compound; symmetry; theory; shear modulus [GPa]; Young's modulus [GPa]
KVO3; Pbcm; r2SCAN; 11; 31
MgCo2Tc2O8; Imm2; r2SCAN+U; 65; 168
Ca3Ni4As4; Immm; r2SCAN; 64; 158
Ba2GeAs2; P2_1/c; r2SCAN; 23; 57
YOs2Si2; I4/mmm; r2SCAN; 92; 236
Fe2CuGe2; Pmma; r2SCAN; 73; 181
YZnAsO; P4/nmm; r2SCAN+rVV10; 43; 110
Rb2Zn3SiAs4; C222; r2SCAN+rVV10; 20; 51
FeRh6B3; Cm; r2SCAN; 66; 182
Sr3Lu4O9; R32; r2SCAN; 57; 150
ScHfPt6; P6_3/mmc; r2SCAN; 97; 256
Sc2BiO; P4/nmm; r2SCAN; 38; 100
GdNbRu2; Fm-3m; r2SCAN; 57; 155
Mn3Sn2; Pnma; r2SCAN; 54; 127
BaZnOS; Cmcm; r2SCAN; 39; 99
Gd2In5; Cmmm; r2SCAN; 37; 92